Relaxed structures from a DFT study of EtOH adsorbed on GaAs(100)-(2×2), ending in As-S pairs

They can include metastable forms and reference structures, such as a clean host or a free molecule. Learned potentials proposed many of the starting structures, and made any amorphous part.

A slab (As36C2Ga32H10OS4), relaxed in r2SCAN+rVV10 with the first 36 atoms held:
85
Lattice="11.2952 0 0 0 11.2952 0 0 0 34" pbc="T T F"
H 3.928 4 5
H 10.191 4.471 5
H 9.575 9.648 5
H 4.544 10.119 5
As 6.583 0.917 6.046
As 1.889 1.906 6.046
As 0.935 6.565 6.046
As 7.536 7.554 6.046
As 3.643 3.648 6.442
As 10.476 4.823 6.442
As 9.291 9.296 6.442
As 4.828 10.471 6.442
Ga 2.82 0.202 7.57
Ga 5.652 2.622 7.57
Ga 0.201 2.829 7.589
Ga 2.623 5.642 7.589
Ga 8.467 5.849 7.57
Ga 0.004 8.27 7.57
Ga 5.848 8.477 7.589
Ga 8.271 11.29 7.589
As 9.883 1.412 8.9
As 7.059 4.236 8.859
As 4.236 7.059 8.9
As 1.412 9.883 8.859
As 4.236 1.412 9.121
As 9.883 7.059 9.121
As 1.412 4.236 9.159
As 7.059 9.883 9.159
Ga 0 0 10.432
Ga 5.648 0 10.432
Ga 2.824 2.824 10.432
Ga 8.471 2.824 10.432
Ga 0 5.648 10.432
Ga 5.648 5.648 10.432
Ga 2.824 8.471 10.432
Ga 8.471 8.471 10.432
As 1.456 1.36 11.844
As 7.016 1.462 11.846
As 4.303 4.18 11.839
As 9.816 4.295 11.844
As 7.103 7.008 11.846
As 1.367 7.112 11.846
As 9.948 9.825 11.841
As 4.171 9.94 11.846
Ga 11.27 2.823 13.083
Ga 2.857 5.655 13.084
Ga 5.624 8.469 13.093
Ga 8.489 11.286 13.088
Ga 5.664 2.839 13.421
Ga 8.452 5.636 13.428
Ga 0.012 8.484 13.425
Ga 2.806 11.285 13.426
As 9.881 1.406 14.422
As 1.422 4.233 14.381
As 4.243 7.055 14.437
As 7.06 9.876 14.404
As 4.239 1.417 14.901
As 7.05 4.24 14.945
As 9.876 7.064 14.912
As 1.407 9.882 14.94
Ga 2.6 2.943 16.046
Ga 0.257 5.552 16.024
Ga 11.177 0.227 16.074
Ga 8.562 2.576 16.059
Ga 5.54 5.884 16.107
Ga 2.953 8.262 16.077
Ga 8.224 8.576 16.079
Ga 5.86 11.172 16.054
S 10.454 3.682 17.181
S 3.68 4.78 17.235
S 4.755 9.379 17.218
S 9.326 10.429 17.235
As 7.67 0.779 17.576
As 0.803 2.038 17.57
As 2.036 6.436 17.569
As 6.431 7.683 17.608
H 8.736 5.281 17.705
O 7.982 5.603 18.219
H 10.42 6.451 19.127
H 9.211 7.738 19.337
C 8.435 5.739 19.578
C 9.542 6.762 19.7
H 8.76 4.76 19.942
H 7.551 6.04 20.141
H 9.851 6.871 20.742

A slab (As36C2Ga32H10OS4), relaxed in r2SCAN+rVV10 with the first 36 atoms held:
85
Lattice="11.2952 0 0 0 11.2952 0 0 0 34" pbc="T T F"
H 3.928 4 5
H 10.191 4.471 5
H 9.575 9.648 5
H 4.544 10.119 5
As 6.583 0.917 6.046
As 1.889 1.906 6.046
As 0.935 6.565 6.046
As 7.536 7.554 6.046
As 3.643 3.648 6.442
As 10.476 4.823 6.442
As 9.291 9.296 6.442
As 4.828 10.471 6.442
Ga 2.82 0.202 7.57
Ga 5.652 2.622 7.57
Ga 0.201 2.829 7.589
Ga 2.623 5.642 7.589
Ga 8.467 5.849 7.57
Ga 0.004 8.27 7.57
Ga 5.848 8.477 7.589
Ga 8.271 11.29 7.589
As 9.883 1.412 8.9
As 7.059 4.236 8.859
As 4.236 7.059 8.9
As 1.412 9.883 8.859
As 4.236 1.412 9.121
As 9.883 7.059 9.121
As 1.412 4.236 9.159
As 7.059 9.883 9.159
Ga 0 0 10.432
Ga 5.648 0 10.432
Ga 2.824 2.824 10.432
Ga 8.471 2.824 10.432
Ga 0 5.648 10.432
Ga 5.648 5.648 10.432
Ga 2.824 8.471 10.432
Ga 8.471 8.471 10.432
As 1.458 1.359 11.846
As 7.015 1.464 11.846
As 4.303 4.177 11.844
As 9.818 4.293 11.839
As 7.102 7.01 11.845
As 1.368 7.112 11.844
As 9.948 9.826 11.844
As 4.171 9.941 11.844
Ga 8.493 0 13.089
Ga 11.264 2.817 13.082
Ga 2.849 5.649 13.083
Ga 5.627 8.476 13.091
Ga 5.668 2.838 13.43
Ga 8.451 5.63 13.418
Ga 0.017 8.482 13.426
Ga 2.812 11.284 13.428
As 9.879 1.411 14.431
As 1.401 4.24 14.382
As 4.24 7.057 14.428
As 7.056 9.891 14.404
As 4.241 1.411 14.914
As 7.07 4.234 14.941
As 9.877 7.056 14.898
As 1.416 9.884 14.942
Ga 2.568 2.926 16.028
Ga 0.221 5.533 16.044
Ga 11.167 0.213 16.077
Ga 8.57 2.578 16.087
Ga 5.551 5.876 16.068
Ga 2.941 8.241 16.074
Ga 8.254 8.594 16.051
Ga 5.89 11.19 16.078
S 10.433 3.689 17.225
S 3.657 4.794 17.2
S 4.79 9.335 17.233
S 9.354 10.396 17.222
As 7.686 0.785 17.608
As 0.785 2.038 17.569
As 2.011 6.435 17.571
As 6.446 7.69 17.572
O 6.117 2.995 18.091
H 5.157 3.078 18.173
H 7.782 3.671 19.017
H 6.425 4.808 19.052
C 6.703 3.752 19.163
C 6.293 3.225 20.518
H 6.578 2.177 20.622
H 5.212 3.309 20.654
H 6.775 3.799 21.311

A slab (As36C2Ga32H10OS4), relaxed in r2SCAN+rVV10 with the first 36 atoms held:
85
Lattice="11.2952 0 0 0 11.2952 0 0 0 34" pbc="T T F"
H 3.928 4 5
H 10.191 4.471 5
H 9.575 9.648 5
H 4.544 10.119 5
As 6.583 0.917 6.046
As 1.889 1.906 6.046
As 0.935 6.565 6.046
As 7.536 7.554 6.046
As 3.643 3.648 6.442
As 10.476 4.823 6.442
As 9.291 9.296 6.442
As 4.828 10.471 6.442
Ga 2.82 0.202 7.57
Ga 5.652 2.622 7.57
Ga 0.201 2.829 7.589
Ga 2.623 5.642 7.589
Ga 8.467 5.849 7.57
Ga 0.004 8.27 7.57
Ga 5.848 8.477 7.589
Ga 8.271 11.29 7.589
As 9.883 1.412 8.9
As 7.059 4.236 8.859
As 4.236 7.059 8.9
As 1.412 9.883 8.859
As 4.236 1.412 9.121
As 9.883 7.059 9.121
As 1.412 4.236 9.159
As 7.059 9.883 9.159
Ga 0 0 10.432
Ga 5.648 0 10.432
Ga 2.824 2.824 10.432
Ga 8.471 2.824 10.432
Ga 0 5.648 10.432
Ga 5.648 5.648 10.432
Ga 2.824 8.471 10.432
Ga 8.471 8.471 10.432
As 1.456 1.36 11.844
As 7.014 1.466 11.846
As 4.301 4.18 11.844
As 9.816 4.295 11.844
As 7.103 7.007 11.846
As 1.371 7.111 11.845
As 9.947 9.826 11.838
As 4.17 9.941 11.844
Ga 11.273 2.827 13.083
Ga 2.853 5.651 13.091
Ga 5.624 8.47 13.089
Ga 8.488 11.289 13.083
Ga 5.663 2.84 13.428
Ga 8.458 5.641 13.429
Ga 0.01 8.48 13.417
Ga 2.807 11.286 13.426
As 9.887 1.403 14.417
As 1.409 4.241 14.394
As 4.244 7.056 14.438
As 7.059 9.88 14.397
As 4.236 1.417 14.906
As 9.881 7.072 14.902
As 1.407 9.879 14.934
As 7.059 4.242 14.951
Ga 2.593 2.944 16.049
Ga 0.227 5.553 16.042
Ga 11.181 0.223 16.07
Ga 8.571 2.57 16.055
Ga 5.544 5.892 16.105
Ga 2.944 8.255 16.076
Ga 8.228 8.571 16.062
Ga 5.86 11.167 16.051
S 10.449 3.668 17.199
S 3.678 4.783 17.234
S 4.756 9.364 17.222
S 9.329 10.425 17.224
As 7.672 0.772 17.57
As 0.8 2.027 17.573
As 2.028 6.434 17.572
As 6.447 7.703 17.607
O 8.694 6.173 18.087
H 8.798 5.213 18.159
H 9.334 7.841 19.035
H 10.479 6.491 19.099
C 9.418 6.761 19.181
C 8.854 6.345 20.52
H 7.802 6.623 20.594
H 8.942 5.265 20.658
H 9.401 6.831 21.331

A slab (As36C2Ga32H10OS4), relaxed in r2SCAN+rVV10 with the first 36 atoms held:
85
Lattice="11.2952 0 0 0 11.2952 0 0 0 34" pbc="T T F"
H 3.928 4 5
H 10.191 4.471 5
H 9.575 9.648 5
H 4.544 10.119 5
As 6.583 0.917 6.046
As 1.889 1.906 6.046
As 0.935 6.565 6.046
As 7.536 7.554 6.046
As 3.643 3.648 6.442
As 10.476 4.823 6.442
As 9.291 9.296 6.442
As 4.828 10.471 6.442
Ga 2.82 0.202 7.57
Ga 5.652 2.622 7.57
Ga 0.201 2.829 7.589
Ga 2.623 5.642 7.589
Ga 8.467 5.849 7.57
Ga 0.004 8.27 7.57
Ga 5.848 8.477 7.589
Ga 8.271 11.29 7.589
As 9.883 1.412 8.9
As 7.059 4.236 8.859
As 4.236 7.059 8.9
As 1.412 9.883 8.859
As 4.236 1.412 9.121
As 9.883 7.059 9.121
As 1.412 4.236 9.159
As 7.059 9.883 9.159
Ga 0 0 10.432
Ga 5.648 0 10.432
Ga 2.824 2.824 10.432
Ga 8.471 2.824 10.432
Ga 0 5.648 10.432
Ga 5.648 5.648 10.432
Ga 2.824 8.471 10.432
Ga 8.471 8.471 10.432
As 1.456 1.36 11.845
As 7.014 1.465 11.846
As 4.304 4.176 11.844
As 9.816 4.293 11.84
As 7.102 7.008 11.845
As 1.368 7.113 11.844
As 9.948 9.826 11.843
As 4.172 9.941 11.844
Ga 8.494 0.002 13.088
Ga 11.262 2.816 13.083
Ga 2.851 5.651 13.082
Ga 5.626 8.473 13.09
Ga 5.669 2.839 13.432
Ga 8.447 5.629 13.423
Ga 0.015 8.481 13.425
Ga 2.81 11.284 13.425
As 9.876 1.413 14.434
As 1.4 4.243 14.378
As 4.242 7.055 14.43
As 7.064 9.882 14.398
As 4.239 1.412 14.913
As 9.875 7.055 14.897
As 1.414 9.885 14.936
As 7.064 4.235 14.952
Ga 2.571 2.941 16.027
Ga 0.22 5.536 16.039
Ga 11.166 0.209 16.075
Ga 8.572 2.582 16.094
Ga 5.535 5.871 16.086
Ga 2.935 8.242 16.066
Ga 8.256 8.592 16.058
Ga 5.895 11.181 16.062
S 10.442 3.687 17.222
S 3.648 4.8 17.218
S 4.785 9.341 17.226
S 9.361 10.391 17.221
As 7.677 0.784 17.604
As 0.791 2.035 17.562
As 2.005 6.444 17.562
As 6.439 7.697 17.578
H 4.995 2.357 18.002
O 5.876 2.739 18.081
H 7.231 4.895 18.743
H 8.155 3.472 19.259
C 6.015 3.259 19.421
C 7.275 4.081 19.471
H 5.138 3.87 19.651
H 6.063 2.425 20.129
H 7.398 4.522 20.462
